First-principles data

1. amorphous SiO$_2$ surface bearing 4.1 OH groups per nm², reaction O-H* + Ru(dmpd)2 → O-Ru(dmpd)* + Hdmpd (Ru(dmpd)2 = bis(2,4-dimethylpentadienyl)ruthenium) at a full inhibitor layer of (dimethylamino)trimethylsilane (bound by SiMe3(NMe2) + H* → SiC3H9* + C2H7N; 2.8 per nm²), less one molecule per cell,, in-plane cell area 1.45 nm², pressure of the gas 10 Pa: transition-state theory on HSE06-D3(BJ)//r2SCAN+rVV10 (remark: not checked against measurements; one patch of a glass that a learned potential made; the slab has a lower form; with estimated vibrations) Arrhenius activation energy for reaction from the adsorbed state (250 °C) 1.57 eV, decadic logarithm of the rate coefficient in s⁻¹ for reaction out of the adsorbed state at 250 °C -1.2, common logarithm of the rate coefficient for the reverse process (per second) at 250 °C 9.6, log10 of the reaction probability per impingement at T = 250 °C -13.4